First-principles data

- amorphous Ni45Al30O25, melt-quenched, begun with parallel moments: GGA-PBEsol (remark: its elements have begun to separate, so it may depend on the cell's size; a learned potential made the glass) mean absolute magnetic moment per atom 0.04 μB, maximum absolute atomic magnetic moment 0.61 μB